{"formula": "ZnHgMg2Se4 (100) surface", "sg": "I-42m", "case": "8.9 Å film", "xc": "HSE06", "electron affinity [eV]": 4.2}
{"formula": "OsTe2 (010) surface", "sg": "Pnnm", "case": "6.4 Å film", "xc": "LDA", "ionization potential [eV]": 5.0}
{"formula": "α′-FeCo", "case": "Mo_Fe center, 1 in 16", "xc": "PBEsol", "substitution energy [eV]": 1.1}
{"formula": "Rh2LaSiP", "sg": "I4mm", "xc": "PBEsol", "volume [Å³ per atom]": 17}
{"formula": "Ge2BiSb3Se8", "sg": "Pm", "xc": "HSE03", "remark": "doubtful: it includes the strain energy of another functional's geometry", "energy of mixing from GeBi2Se4 and GeSb2Se4 in the R3m structure [meV/atom]": -0.939}
{"formula": "CdMgTeSe", "sg": "Cc", "xc": "PBEsol", "mean electron mass [electron masses]": 0.13}
{"formula": "Mo2W4C3", "sg": "Cm", "case": "Vac_W^{0} center (site 1 of 3), 27-atom cell", "xc": "r2SCAN", "mean outward shift of the defect site's first shell of neighbours [Å]": -0.051, "largest shift of a host atom [Å]": 0.124}
{"formula": "Al2CuPt3 (110) surface", "sg": "P4/mmm", "case": "8.0 Å film", "xc": "r2SCAN", "mean distance to the nearest neighbour [Å]": 2.530, "distance between the film's outermost nuclei [Å]": 6.458, "shortest distance between two atoms [Å]": 2.424}
{"formula": "keithconnite (Pd20Te7)", "case": "Ag_Pd center (site 3 of 4), 1 in 20", "xc": "HSE06", "substitution energy [eV]": 0.6}
{"formula": "CuPd3Ba3", "case": "(001) thin film, about 15 Å thick (on the ordered crystal's own axes), with Pt for the outermost Pd", "xc": "mBEEF", "density of states within about 0.2 eV of the Fermi level [states/eV per atom]": 0.294}
{"formula": "Cu2NiRh (11-20) surface", "sg": "R-3m", "case": "7.7 Å film", "xc": "HSE06", "remark": "doubtful", "work function [eV]": 4.2}
{"formula": "ordered NbS0.5Se1.5", "sg": "P-6m2", "case": "S_Se^{0} center (site 3 of 3), 36-atom cell", "xc": "LDA", "density of states within about 0.4 eV of the Fermi level [states/eV per atom]": 0.746}